{"compound": "Mo", "space_group": "Im-3m", "system": "ordered substitutional alloy with Sc occupying 1/16 of the Mo sites, charge-neutral Mo15Sc cell with Pm-3m symmetry, uniaxial tensile loading along [100], all other stress components relaxed to zero", "method": "DFT (PBEsol)", "remark": "not checked against measurements; earlier instabilities weren't tested", "ideal tensile strength σ_ideal at the first Cauchy stress maximum [GPa]": 28.0, "engineering strain at the peak of the tensile stress–strain curve [%]": 13.2, "relative change in ideal tensile strength (ITS) compared with the undoped material [%]": -7.1}
{"compound": "a perfect crystal of fcc Cu", "system": "pulled normal to (55-1) at 0 K with the lateral lattice held and no shear, in its smallest cell, which allows no slip", "method": "DFT (PBEsol)", "remark": "not checked against measurements", "theoretical tensile strength (peak normal stress) [GPa]": 23.0}
{"compound": "AlN", "space_group": "P63mc", "system": "ordered alloy with O on 1 of 8 N sites, wurtzite structure, neutral Al8N7O cell of symmetry P1, in tension along [0001], other stresses relaxed", "method": "RPBE", "remark": "not checked against measurements; may be of another magnetic state; the cell distorts with no load, and only one orientation of that was followed; a metastable form, as the cell has a lower one with no load; earlier instabilities weren't tested; the crystal gives way abruptly", "ideal tensile strength σ_ideal at the first Cauchy stress maximum [GPa]": 23.5, "engineering strain at the peak of the tensile stress–strain curve [%]": 9.1}